DFT results

Crystal	Space group	System	Functional	Remark	Work function φ [eV]
PtIn5	P2_1/m, no. 11	(100) surface, film 4.2 angstroms in thickness	r²SCAN+SOC	-	3.84
Ba4Rh2AuZn	P-6m2, no. 187	(11-20) surface, film 6.8 angstroms in thickness	PBEsol	-	2.69
La2Pd2Au3	C2/m, no. 12	(001) surface, film 20.1 angstroms in thickness	LDA	-	4.72
Ta10Nb	-	(001) thin film, around 7 Å thick, {510} surface in the parent cubic setting, substitutional V on the outermost Ta sites	HSE06	-	3.76
Ru2NiCu	P4/mmm, no. 123	(110) surface, film 9.0 angstroms in thickness	HSE06	-	4.61
RuIrO4	I4_1md, no. 109	(110) surface, film 6.7 angstroms in thickness	optPBE-vdW	-	6.01
CrIr5	Amm2, no. 38	(110) surface, film 6.9 angstroms in thickness	PBEsol	-	5.14
Ta3W3Mo2	Immm, no. 71	(010) surface, film 11.3 angstroms in thickness	PBEsol	-	4.79
CaMgIn	P4/nmm	(001) surface, 16.4 Å film	PBEsol	-	2.94
Co2Pd2Ni	R3m, no. 160	(11-20) surface, film 5.2 angstroms in thickness	r2SCAN	-	4.51
V3Fe2	P4/mmm, no. 123	(101) surface, film 11.2 angstroms in thickness	r²SCAN+rVV10	doubtful	4.13
Ti2Pt2Pd	P4/mbm	(100) surface, 7.3 Å film	LDA	-	4.38